yttrium disilicide(10-11) (space group P6/mmm), 13.1 Å slab by r2SCAN+SOC -> average DOS within approximately ±0.2 eV of the Fermi level 0.501 states/eV per atom
3R beta-CuCNS (space group R3m), V substituting for Cu, 25% V by TPSS -> computed energy of the lowest unoccupied state relative to the highest occupied state 0.000 eV
V2Pd3 (space group Cmcm) by GGA-PBEsol -> average DOS within approximately ±0.2 eV of the Fermi level 1.278 states/eV per atom
PdZrWSe6, neutral tungsten on the selenium site (WSe) (site 6 of 6) in a sheet, periodic cell with 27 atoms by HSE03+SOC -> average DOS within approximately ±0.4 eV of the Fermi level 0.209 states/eV per atom